Compound & Symmetry & Method & Remark & Energy of formation [eV per atom] \\
\hline
Sc2RuIr & Fm-3m, No. 225 & TM & doubtful: it includes the strain energy of another functional's geometry & -0.75 \\
ordered SnZnTe1.25Se0.75 & Cmm2, No. 35 & r²SCAN+rVV10 & doubtful: it includes the strain energy of another functional's geometry & -0.35 \\
ordered Mg0.5Zn0.5S0.75Se0.25 & P4/mmm, No. 123 & PET-OMat-S (machine-learned potential) & - & -0.90 \\
Mn2FePdNi2 & P4mm & HSE06 & doubtful: it includes the strain energy of another functional's geometry & -0.34 \\
RuO3 & P6322, No. 182 & MACE-MPA-0 (machine-learned potential) & - & -0.86 \\
Sr2CoReO6 & P21/c, No. 14 & BEEF-vdW & not the ground state; doubtful: it includes the strain energy of another functional's geometry & -2.10 \\
Co5Ag2Cu & P3m1, No. 156 & MACE-MPA-0 (machine-learned potential) & - & 0.25 \\
TaMo8 & I4/mmm, No. 139 & PBEsol & - & -0.06 \\
Mg2Cd4S5Te & Cm, No. 8 & MS0 & doubtful: it includes the strain energy of another functional's geometry & -0.87 \\
HfTaS2Te2 & P3m1, No. 156 & r²SCAN+D3(BJ) & - & -1.07 \\
AgIn8 & I4/mmm & BLYP & doubtful: it includes the strain energy of another functional's geometry & 0.10 \\
TiNb5Mo4Co2 & I4mm, No. 107 & SevenNet-0 (machine-learned potential) & - & -0.20 \\
Cd2HgSSe2 & P3m1, No. 156 & r2SCAN & - & -0.60 \\
ordered In0.8Al0.2P0.2As0.8 & I-4m2, No. 119 & OFR2 & doubtful: it includes the strain energy of another functional's geometry & -0.35 \\
MnNi3Ga2 & P-3m1, No. 164 & HSE06 & doubtful: it includes the strain energy of another functional's geometry & -0.41 \\
ordered Ti2ZnAl1.5Ga1.5 & Cm, No. 8 & r2SCAN & - & -0.46 \\
CaMg5Zn2 & Immm & LDA & - & -0.08 \\
Fe4CoNi11 & P4/mmm, No. 123 & PET-OMat-S (machine-learned potential) & - & -0.08 \\
Sc2Ti2Sn2O & I4/mmm, No. 139 & r2SCAN & - & -1.27 \\
BeSnSb2 & I-42d, No. 122 & r2SCAN & - & -0.03 \\
BaSrPd2P2 & P-3m1 & PBEsol & - & -1.01 \\
Rb2MnHgCl6 & R-3, No. 148 & r2SCAN & not the ground state & -1.65 \\
MoReS4 & Pmmn, No. 59 & rev-vdW-DF2 & - & -0.74 \\
ordered Ta0.5Nb1.5CN & P-6m2, No. 187 & HSE06 & doubtful: it includes the strain energy of another functional's geometry & -0.94 \\